1. isolated neutral As–I atom pair, lowest-energy state found, classical scattering from the repulsive branch, as a function of c.m. collision energy: scalar-relativistic ωB97M-V (remark: not checked against measurements) momentum-transfer cross section (at 100 eV) 5.06 Å², momentum-transfer cross section (at 300 eV) 3.13 Å², momentum-transfer cross section (at 1000 eV) 1.73 Å², momentum-transfer cross section (at 3000 eV) 0.904 Å²